{"formula": "product adduct in the gas-phase ligand-exchange reaction of SnCl2 with AlH3 to give SnHCl and AlH2Cl", "case": "singlet", "xc": "PW6B95-D3(BJ)//ωB97X-D3(BJ)", "remark": "not checked against measurements", "enthalpy at 298 K relative to the separated reactants [kJ/mol]": -160.3}
{"formula": "amorphous Rh80C20", "case": "melt-quenched", "xc": "DFT-PBEsol", "remark": "some light atoms bonded to each other; not fully relaxed; a learned potential made the glass", "density of states at the Fermi level [states/(eV atom)]": 1.2}
{"formula": "reaction Si3H8* → SiH3SiHSiH3* + H* on Ru/Si-terminated CsCl-type RuSi(110) precovered with 1.2 dmbd per nm²", "case": "1.7 nm² cell, dmbd: 2,3-dimethylbutadiene", "xc": "rev-vdW-DF2", "remark": "this method missed its lab check on clean surfaces' barriers; the surface itself rearranges; the clean surface was searched harder than the layer; the clean surface's cell may differ in width", "energy of the transition state less that on the clean surface, both relative to the gas [eV]": 0.27}
{"formula": "gas-phase proton-transfer reaction SnCl4 + HCOOH → Sn(HCOO)Cl3 + HCl", "xc": "PBE0-D3(BJ)//ωB97X-D3(BJ)", "remark": "the same calculation in ωB97M-V missed its lab check on activation energies", "activation enthalpy at 298 K (from separated reactants, singlet path) [kJ/mol]": 42.8}